Simulation summary

1. molybdenum [Im3̄m, no. 229], Ir randomly substituted for Mo, concentration of 3.0 per 100 host sites: r2SCAN on PBEsol geometries electronic density of states at the Fermi energy, N(E_F) 0.63 states/(eV atom)
2. gas-phase reaction of InF₃ with CH₃C(O)OH to form In(CH₃C(O)O)F₂ by proton transfer and HF elimination: PW6B95-D3(BJ)//ωB97X-D3(BJ) enthalpy of reaction at 298 K -69.8 kJ mol⁻¹
3. outward diffusion of H at the Si/Ti-terminated TiSi(210) surface, axes b < c < a, the most weakly bound atom of an adsorbed layer of 10.3 H atoms/nm² (10 per cell), with the others left on the surface, from its most stable site 2.15 to 4.3 Å deep to that up to 2.15 Å deep, no tunneling: RPBE + harmonic transition-state theory on rescaled rev-vdW-DF2 geometries and vibrations (remark: not checked against measurements; the saddle leads to a state with another adatom moved) log₁₀ k (T = 200 °C, k in s⁻¹) 5.3, log₁₀ k (T = 300 °C, k in s⁻¹) 6.7, log₁₀ k (T = 400 °C, k in s⁻¹) 7.7
4. gaseous BCl3(PMe3), name: trichloro(trimethylphosphine)boron: CCSD(T)//ωB97X-D3(BJ) (remark: not checked against measurements; the ion is at best metastable; a dipole-bound anion wouldn't show in this basis) electron affinity (adiabatic, anion in loosely held pieces) -0.50 eV